* 2H-tungsten diselenide, biaxially strained by +1.2% in the (0001) plane: PET-OMAD-S+D3(BJ) (machine-learned potential) ΔE vs. the undeformed cell 4.309 meV atom⁻¹, direction-averaged in-plane stress σ_ip (positive for tension) 2.992 GPa
* Co2PAs2Cl [P21], +2.4% shear strain between [001] and [010]: SevenNet-0 (machine-learned potential) ΔE vs. the undeformed cell 1.289 meV atom⁻¹, shear stress σ_s 1.142 GPa
* HP3-silicon disulfide, -4.5% uniaxial deformation along [100]: r²SCAN ΔE vs. the undeformed cell 5.146 meV atom⁻¹, σ (uniaxial, tension positive) -1.620 GPa
* orthorhombic In₃AsSb₂ [Imm2], [100] axis strained by +1.5%, remaining dimensions unchanged: GGA-PBE ΔE vs. the undeformed cell 1.632 meV atom⁻¹, σ (uniaxial, tension positive) 0.985 GPa
* zincblende copper(I) bromide, +2% uniaxial deformation along [111]: optB86b-vdW ΔE vs. the undeformed cell 1.130 meV atom⁻¹, σ (uniaxial, tension positive) 0.813 GPa
* ω-titanium, biaxially strained by +2% in the (101̄0) plane: GFN1-xTB (tight binding) ΔE vs. the undeformed cell 10.98 meV atom⁻¹, direction-averaged in-plane stress σ_ip (positive for tension) 4.234 GPa
* rhombohedral Sn₃SiO₈ [R3̄], [112̄0] axis strained by +3%, remaining dimensions unchanged: GGA-PBE ΔE vs. the undeformed cell 9.963 meV atom⁻¹, σ (uniaxial, tension positive) 10.29 GPa
* rhombohedral MgCdSn₂O₆ [R3], +2% biaxial (0001) strain at constant perpendicular cell length: MACE-MPA-0 (machine-learned potential) ΔE vs. the undeformed cell 11.14 meV atom⁻¹, direction-averaged in-plane stress σ_ip (positive for tension) 6.896 GPa